When gallium phosphide is calculated with B3LYP, the computed E_gap is 2.84 eV. When it is measured, the band gap is 2.25 eV (zincblende, indirect).